polar Pca2₁ phase of ZrO<sub>2</sub> with 6.25 cat.% Y and 6.25 cat.% Ta, (001) film, -2% biaxial strain, Zr<sub>28</sub>Y<sub>2</sub>Ta<sub>2</sub>O<sub>64</sub> SQS cell, single domain, axis 1 = long axis, axis 3 ∥ P (fluorite reference)
functional: r2SCAN
remark: not checked against measurements
clamped-film piezoelectric coefficient d<sub>33</sub>,f along the film normal: -2.01 pm/V

a-SiO<sub>2</sub> with 4.1 surface OH sites per nm², etch step (*O)3Si(OH) + H2O(g) + H2O(g) → (*O)2Si(OH)2 + *OH + H2O(g) (H2O breaking the Si-O back bond, with a second H2O as the proton's relay), Si site with initial Si-O bond lengths of 1.60, 1.63, 1.64 and 1.64 Å, cleavage of the 1.64 Å bond, 1.45 nm² surface cell
functional: r2SCAN+rVV10
remark: not checked against measurements; a better way to the gas may need less; one patch of a glass that a learned potential made; one site of one small amorphous model; the surface is metastable, as it has a lower form
desorption energy E<sub>des</sub> of the volatile product: 0.42 eV

SiH3(NiPr2) adsorbed on Si(100)-(2×1), with one NH2 and one H on each dimer, and every NH2 on the same side of the row, coverage 0.85 per nm², intact
functional: ωB97M-V//r2SCAN+rVV10
remark: not checked against measurements
adsorption energy E<sub>ads</sub> (negative = exothermic): -0.61 eV

[Sr(C<sub>6</sub>H<sub>4</sub>O<sub>2</sub>)(H<sub>2</sub>O)<sub>6</sub>] in water, distorted dodecahedral, singlet, ligand bound by 2 phenolic O; ligand, in any protonation state: catecholate
functional: ωB97M-V/SMD//B3LYP-D4 with no outer waters
highest occupied MO energy: -7.061 eV
LUMO energy (may be a diffuse state): 0.414 eV
gas-to-solution transfer energy (continuum solvent model): -236.9 kJ mol⁻¹
dipole moment: 22.47 D

Cl/RuAl(110) with 4.0 Cl atoms nm⁻² adsorbed on the originally clean surface, reaction Cl(g) → Cl(surface), 1.00 nm^2 surface supercell
functional: rev-vdW-DF2//r2SCAN+rVV10
remark: r2SCAN+rVV10 missed its lab check; r2SCAN+rVV10's magnetism here may be an artefact
coverage-averaged reaction energy, 0 → this coverage: -3.69 eV

pristine Ir(111), Sn atom (bonded to 4 N, and to 2 Ir of the surface) of intact adsorbed Sn(NMe2)4, surface coverage 0.98 nm⁻²
functional: RPBE ΔSCF on r2SCAN+rVV10 geometries
remark: not checked against measurements; partly dissociated, with a bond stretched by over 18%; at best metastable, as a reacted form is lower
core-level Sn 3d5/2 binding-energy shift (relative to Sn bonded to 4 N in gaseous Sn(NMe2)4, after adding the adsorbate-free surface's work function): -0.93 eV

N in place of one Ti atom 4.2 Å below the Si-terminated C49-TiSi2(021) surface, axes a < c < b, N relaxes off the site
functional: BEEF-vdW on rescaled rev-vdW-DF2 geometries
remark: the same calculation in rev-vdW-DF2 missed its lab check on pure metals; the real surface would probably be partly covered by its own adatoms
E<sub>subst</sub> for N replacing Ti, with μ(N) = E(NH<sub>3</sub>, gas) − (3/2)E(H<sub>2</sub>, gas) and μ(Ti) = E(solid Ti) per atom: 3.65 eV
seg. energy (ref. like site at depth 4.5 Å, negative favors this site): -0.32 eV

Nb vacancy on Al/Nb-terminated D022 Al3Nb(112), ideal, unreconstructed surface
functional: r2SCAN
remark: not checked against measurements; uses lower magnetic states in which it wasn't relaxed
effective formation energy E<sub>f</sub>,eff at T = 300 °C, referenced to the stoichiometric bulk: 0.39 eV

dissociative electron ionisation of an isolated LaBr<sub>2</sub> molecule into LaBr⁺, atomic bromine and 2 outgoing electrons
functional: r2SCAN-D4//ωB97X-D3(BJ)
remark: not checked against measurements
thermodynamic energy threshold E<sub>thr</sub> at 0 K: 10.31 eV

InGaZnO<sub>4</sub> (IGZO) (No. 10), O-site vacancy paired with Si on the Ga site, cation-ordered structure, O site coordinated by 2 Ga + 2 Zn, average distance 1.99 Å, total magnetic moment 1 μB for q = +2 and 0 μB for q = +1, metastable configuration for q = +2
functional: HSE06
remark: one charge is never the lowest (negative U); the pair isn't bound at some charges; such barriers missed their lab check, and real ones can be far lower
Marcus barrier height for electron trapping at the defect with charge +2: 0.00 eV
classical h⁺ capture barrier (CCD curve crossing, q<sub>initial</sub> = +1): 0.03 eV
ΔE<sub>b</sub> for h⁺ capture (Marcus), initial charge state +1: 0.04 eV

isolated Ir adatom on the bare RuO<sub>2</sub>(110) surface, unreacted adsorbed state
functional: r2SCAN+rVV10
remark: this method missed its lab check; rests on an intact structure that is metastable against reacting with the surface; the slab's magnetism may be an artefact
−E<sub>ads</sub>, relative to the free atom (positive for stable adsorption): 3.95 eV

the aqueous cleavage of the Ga-O bond of Ga(OH)2(H2O)-OGa(OH)2(H2O) (a cluster model of Ga2O3) by HF2⁻, 3 further explicit waters, etchant at 1 mol/L, a path on which the metal first binds the new group
functional: PBE0-D3(BJ)/SMD//B3LYP-D4
remark: this method missed its lab check; rough, as its top isn't a saddle; the metal has fewer neighbors than in many solids, so may react far more easily than its film; the metal may hold too few waters; ωB97M-V's barriers on metals are below measured ones; forms with a further bridge, which can be much lower, were left out
Gibbs free energy of activation ΔG‡ at 25 °C for the greatest climb from the reactants or any previously reached minimum: 15.3 kJ mol⁻¹
log10 of the reaction rate per bond in 1/s from the Eyring equation at 25 °C with 1 M etchant: 10.1

N_O in amorphous In-Ga-Zn-O (In:Ga:Zn = 5:1:6), O site with Ga, Zn and In neighbors at 1.82, 1.85 and 2.06 Å in the pristine host, Fermi level at the CBM, relative to ½N<sub>2</sub> and ½O<sub>2</sub>
functional: DD-PBE0
remark: a learned potential made the glass; not checked against measurements, and a related check on crystals missed; a single hole may be bound too weakly; one site in one model
defect formation energy E^f[X^q] for q = 0: 4.48 eV

amorphous In-Zn oxide (In:Zn = 1:1), H atom (of a hydroxyl; nearest O at 0.972 and 2.95 Å; its O has Zn at 2.17 Å (which has 5 O), In at 2.28 Å (6 O), In at 2.30 Å (6 O)) at interstitial H (charge -1; as a hydroxyl; nearest metals In at 2.3 Å, In at 2.7 Å, Zn at 2.8 Å, In at 2.8 Å and Zn at 3.0 Å)
functional: LAK on r2SCAN geometries
remark: such values missed their lab check, which had only other elements; a learned potential made the glass; it may ionize in a larger cell; metals trap two of the electrons, and in HSE06 such forms are almost never as stable as charge +1; includes a lasting rearrangement of the glass
²H quadrupole coupling constant C_Q: 0.291 MHz
quadrupolar asymmetry parameter η<sub>Q</sub>: 0.03

Rh(111) clean surface, reaction Br* + H* → HBr (ligand's removal by adsorbed hydrogen; following HBr → Br* + H*), periodic surface cell, 0.99 nm²
functional: RPBE//r2SCAN+rVV10
remark: not checked against measurements; its electronic state is in doubt; r2SCAN+rVV10's magnetism here may be an artefact
ΔE<sub>rxn</sub> (separated products): 1.46 eV

gaseous Si(O)H2, name: dihydridooxosilicon
functional: CCSD(T)//ωB97X-D3(BJ)
remark: not checked against measurements
VEA: 0.28 eV
adiabatic EA: 0.77 eV
anion VDE: 1.48 eV